anisotropic Eliashberg theory in r²SCAN gives C7Mo4Ti3 (space group R-3m) a superconducting transition temperature from anisotropic Eliashberg theory with the r2SCAN functional of 0.0 K.
r²SCAN+rVV10 gives Br2NiPtS2 (space group P-3m1) a magnetic moment per atom of 0.00 μ_B/atom.
DFT-r2SCAN gives B5CSr (space group P4mm) a shear modulus of 139 GPa and an E of 330 GPa.
Experimentally, GaSb2Sm (C2221) has a density of 7.467 g/cm³ (orthorhombic, single crystal, calculated from lattice parameters, X-ray). DFT-r2SCAN gives GaSb2Sm (space group C2221) a density of 7.34 g/cc, an energy above the convex hull of competing phases of 84 meV per atom and a total DOS at the Fermi energy of 0.21 per eV per atom.
r²SCAN+rVV10 gives W7Te12S14 (space group P3) a magnetic moment per atom of 0.00 μ_B/atom.
DFT-r2SCAN gives B2C2Y (space group Pbam) a magnetic moment per atom of 0.00 μ_B/atom.
DFT-r2SCAN predicts that BaOPb3 (space group P4/nmm) has an average volume per atom of 27.3 Å³ per atom.
r²SCAN+rVV10 gives MoNS (space group R-3m) (orbitals: Mo N S) a S p contribution to the monolayer valence band maximum of 19 %, a proportion of molybdenum s states at the bottom of the conduction band of a free-standing single layer of 3 %, a Mo d-orbital contribution to the CBM of an isolated layer of 82 %, a proportion of nitrogen s states at the bottom of the conduction band of a free-standing single layer of 0.00 %, a N p-orbital character of the CBM in the freestanding monolayer of 3 % and a proportion of sulfur s states at the bottom of the conduction band of a free-standing single layer of 0.00 %.
Boltzmann equation in r²SCAN+U predicts that CoCr4MgO8 (space group F-43m) (temperature: 300) has a mean relative phonon linewidth at room temperature (BTE, r2SCAN+U) of 0.40 % and a wave-like tunneling fraction of the lattice thermal conductivity at room temperature from the Boltzmann transport equation with r2SCAN+U of 1.00 %.
DFT-r2SCAN predicts that the (100) facet of CaH2 (space group P42/mnm) has a surface energy γ of 0.58 J m⁻².
DFT-r2SCAN gives the (0001) facet of Ge6HoMn6 (space group P6/mmm) a surface energy γ of 1.61 J m⁻².
DFT-r2SCAN gives Au3Cs2 (space group Immm) a smallest principal plasma frequency ħω_p of 0.44 eV, a ratio of the second-largest to the largest principal plasma energy of 0.86, a total solar absorptance of a smooth, flat surface of 65 %, a negative of the ratio of the real to the imaginary part of the permittivity at 1550 nm of 2.08, a R(1550 nm) of 71 % and a reflectance difference between polarizations at 1550 nm of 58 points.